Q: What does optB88-vdW//rev-vdW-DF2 give for the reaction Mo3Si(s) + MoO2Cl2(g) → MoCl2(s) + SiO2(s) + 3 Mo(s) (remark: this method missed its lab check, putting depositions too far uphill)?
A: The ΔE_elec of reaction is -4.03 eV, the free energy of reaction, ΔGr, at 200 °C and a partial pressure of 1 bar for each gas is -2.81 eV, the free energy of reaction, ΔGr, at 300 °C and a partial pressure of 1 bar for each gas is -2.58 eV and the free energy of reaction, ΔGr, at 400 °C and a partial pressure of 1 bar for each gas is -2.35 eV.

Task: estimate the ωB97M-V/C-PCM//B3LYP-D4 result for the cleavage of the Si–O bond by aqueous H₂PO₄⁻ in the Si(OH)₃-OSiH₃ cluster model of SiO₂ (3 additional explicit water molecules, 1 M etchant, associative mechanism) (remark: this method missed its lab check).
Answer: ΔG(separated reactants → reactant complex) at 25 °C 0.0 kJ/mol, relative Gibbs energy of TS1 (Si-O formation, 25 °C, separated reactants taken as zero) 26.0 kJ/mol, G(first intermediate, adduct) − G(separated reactants) at 25 °C 21.1 kJ/mol, relative Gibbs energy of TS2 (hydrogen transfer, 25 °C, separated reactants as zero) 56.6 kJ/mol, free energy of intermediate 2 (an adduct) with respect to the isolated reactants at 25 °C 54.8 kJ/mol and ΔG of the product complex vs. separated reactants (25 °C) 7.6 kJ/mol

Q: What does r²SCAN ΔSCF on r²SCAN+rVV10 geometries give for an N atom (in C6H18HfN3; bonded to 2 C and Hf, and to Zr of the surface; one of 2 alike) of the adsorbed product of the step Hf(NMe2)4 → Hf(NMe2)3* + NMe2* on clean monoclinic ZrO₂(-111) surface (θ = 0.75 nm⁻²) (remark: not checked against measurements; the product may have lower forms)?
A: The N 1s XPS peak shift in binding energy, with N bonded to 2 C and one Hf in vapor-phase Hf(NMe2)4 set to zero is 0.05 eV, the initial-state term of ΔEB(N 1s), referenced to N coordinated to 2 C and Hf in the free Hf(NMe₂)₄ molecule is 1.11 eV and the part of the N 1s core-level shift arising from screening of the core hole, referenced to N bonded to 2 C and Hf in tetrakis(dimethylamino)hafnium vapor is -1.06 eV.

Q: What does r²SCAN give for a H–H defect pair (Hᵢ–Hᵢ) in carbon (C) (Fd-3m) (charge 0, C3v symmetry, local vibrational mode: the 3rd highest of 3, a bend or wag of H across its bond to C, 2-fold degenerate)?
A: The ω_harm is 1865 cm-1 and the wavenumber ν̃ in the harmonic approximation from the smaller displacement set of the XC functional comparison is 1868 cm-1.